Computed values

Within vdW-DF-C09, ZrSnPt3Se10 in P3m1 (-0.8% biaxial strain in the (0001) plane) is found to have a density of states within about 0.4 eV of the Fermi energy of 0.167 states/eV per atom.

SrScS2 in R-3m, #166 was studied in HSE06, where its density of states within about 0.4 eV of the Fermi energy equals 0.352 states/eV per atom.

germanium antimonide (GeSb) in Pmna, #53 was studied in HSE06, where its density of states within about 0.4 eV of the Fermi energy equals 0.379 states/eV per atom.

Hf3ZrIn2C2 in P-3m1, #164 (P-3m1 chemical order, 17% hetero-pairs) was studied in r²SCAN, where its density of states within about 0.4 eV of the Fermi energy equals 0.275 states/eV per atom and its total energy with respect to the P3m1-ordered phase equals 0.006 meV/atom.

Within r²SCAN-L, LaNi3PtGa6 in Amm2, #38 is found to have a density of states within about 0.4 eV of the Fermi energy of 0.408 states/eV per atom.

GdScCu4 in Pmna, #53 was studied in HSE12s, where its density of states within about 0.4 eV of the Fermi energy equals 0.550 states/eV per atom, its DOS spin polarization near E_F equals 4.03 % and its maximum local spin moment equals 7.214 Bohr magnetons.

Within r²SCAN, Fe3AlSiGe in P4/nmm, #129 is found to have a density of states within about 0.4 eV of the Fermi energy of 0.592 states/eV per atom and a total energy with respect to the P4/mmm-ordered phase of -1.220 meV/atom.

TiW2CrN4 in P3m1, #156 (P3m1 chemical order, 9% hetero-pairs) was studied in PBEsol, where its density of states within about 0.4 eV of the Fermi energy equals 0.526 states/eV per atom.

Within r²SCAN, Cr3Rh13 in Amm2, #38 (remark: doubtful) is found to have a density of states within about 0.4 eV of the Fermi energy of 1.098 states/eV per atom, a DOS spin polarization near E_F of 14.70 % and a maximum local spin moment of 2.808 Bohr magnetons.

InAl6P6Sb in R3m, #160 (in the GaAl6P6Sb lattice) was studied in PBEsol, where its density of states within about 0.4 eV of the Fermi energy equals 0.060 states/eV per atom.

CaCo2Ge2 in I4/mmm, #139 was studied in PBEsol, where its density of states within about 0.4 eV of the Fermi energy equals 0.553 states/eV per atom.

BaAg2 in Imma (on the lattice of BaZn2) was studied in HSE06, where its density of states within about 0.4 eV of the Fermi energy equals 0.400 states/eV per atom, its G_Hill equals 16.36 GPa, its VRH Young's modulus equals 43.72 GPa, its Poisson's ratio (Voigt–Reuss–Hill average) equals 0.336, its v_L (polycrystal) equals 3.025 km s⁻¹ and its transverse elastic wave velocity in the polycrystal equals 1.504 km s⁻¹.